Calculated properties

- Ba6MgNi2W3O18 (space group I4/mmm): r2SCAN shear modulus 78 GPa, tensile modulus 198 GPa
- AgBaCuGeS4 (space group I-4): HSE06 theoretical band gap E_g 1.98 eV
- magnesium nickel oxide Mg4NiO5 (space group Fdd2): r2SCAN mass per unit volume 4.15 g cm⁻³, energy relative to competing phases 82 meV per atom, cohesive energy 5.11 eV/atom
- TaMoS4 (space group Pmma): r2SCAN mass per unit volume 5.71 g cm⁻³, energy relative to competing phases 11 meV per atom, cohesive energy 5.31 eV/atom
- Cd3InMgNaO6 (space group C2): r2SCAN total magnetic moment per atom 0.00 Bohr magnetons per atom
- BaClH2LaO (space group P4/nmm), potassium dopant on a barium site: derived from HSE06, and from the study of a defect (r²SCAN+rVV10, against HSE06's band edges) energy separation between the dopant's acceptor level and the closer band edge 2.05 eV
- CaMg4Se4S (space group I4/m): HSE06 with spin-orbit coupling E_g,dir − E_g (HSE06+SOC) 0.53 eV, HSE06 band gap reduction due to spin-orbit coupling 0.12 eV
- As6HgSi3Zn2 (space group C2): r2SCAN total magnetic moment per atom 0.00 Bohr magnetons per atom
- arsenic trisulfide (space group Pmn2_1): r²SCAN+rVV10 E_form -0.15 eV/atom; vs experimental value: As2S3 (amorphous): formation enthalpy = -66.9 kJ/mol, or -0.139 eV/atom (298.15 K)
- cobalt(III) oxide (space group C2/m), spin polarisation off: r²SCAN+U+rVV10 E_form -0.92 eV/atom
- Ge7SiO16 (space group P2): r2SCAN mass per unit volume 3.75 g cm⁻³, energy relative to competing phases 69 meV per atom, cohesive energy 5.12 eV/atom
- La2RuOs3 intermetallic (space group R-3m): r2SCAN max. atomic moment 0.38 μ_B, J_s 0.09 T, abs(P(E_F)) 6 %, energy of the lowest non-ferromagnetic order relative to the ferromagnetic state 4.9 meV per magnetic atom
- Ti2GaAl intermetallic (space group P4/mmm): r²SCAN, from the Fermi surface average unscreened plasma frequency 4.87 eV
- Ba3O9RaSr (space group P4/nmm): HSE06 theoretical direct gap E_g^dir 3.70 eV
- AgAl2F7 (space group Imma): HSE06 theoretical direct gap E_g^dir 4.99 eV
- Al2Ba6Ga10O25 (space group C2): HSE06 theoretical band gap E_g 5.04 eV
- Hf8Cu5Pb2 intermetallic (space group I4/mmm): r2SCAN theoretical band gap E_g 0.00 eV
- D023-Ga3Zr: revTPSS mass per unit volume 7.46 g cm⁻³, D(E_F) 0.22 per eV per atom
- perovskite YGaO3 (space group Pnma): r2SCAN mass per unit volume 6.25 g cm⁻³, energy relative to competing phases 31 meV per atom, cohesive energy 6.10 eV/atom
- zinc titanium oxide Zn2Ti3O8 (space group R-3m): NEVPT2 Ni²⁺ ³A_2 → ³T_2 transition energy 1.34 eV, E(³T_1(F)) of Ni²⁺ 2.22 eV, Ni²⁺ ³A_2 → ³T_1(P) transition energy 3.76 eV
- cobalt antimony sulfide (space group Pbca): HSE06 theoretical band gap E_g 1.31 eV; vs experimental value: band gap = 0.5 eV (pararammelsbergite type, thermal gap, from data above 600 K, resistivity vs temperature)
- AgAlMgTe4Zn (space group I-4): HSE06 theoretical direct gap E_g^dir 2.40 eV, theoretical band gap in the presence of spin-orbit coupling 2.14 eV
- La2Pt6Si (space group P4mm), (111) surface: LDA specific surface energy 1.60 J/m^2
- barium iridium oxide Ba2IrO4 (space group I4/mmm): r2SCAN (remark: the magnetic order is undecided) total magnetic moment per atom 0.12 Bohr magnetons per atom
- Ba4CaOSiTe2 (space group I4/mcm): r²SCAN+rVV10 atomic volume 34.5 Å3/atom
- C2SiTh (space group I-42d), (301) face: r2SCAN specific surface energy 1.42 J/m^2
- ScGe2 (space group Cmcm), (130) surface: LDA specific surface energy 1.35 J/m^2
- yttrium aluminum oxide Y6Al3O (space group Cmc2_1): r²SCAN+rVV10 atomic volume 25.4 Å3/atom
- FeGa3N3O9Zn8 (space group P1), (010) face: RPBE RPBE ΔE_ads(*H) -0.65 eV, DFT-RPBE OH adsorption energy -0.16 eV, relative adsorption energy E_ad(H) − E_ad(OH) at the RPBE level -0.49 eV
- Ni3W7O20 (space group C2/m): r2SCAN mass per unit volume 9.19 g cm⁻³, energy relative to competing phases 85 meV per atom, cohesive energy 6.22 eV/atom, D(E_F) 0.14 per eV per atom
- Ba3O2(O2) (space group P63/mmc): r2SCAN E_form -2.39 eV/atom
- zirconium phosphide Zr3P (space group P4_2/n), (120) face: r2SCAN workfunction 3.50 eV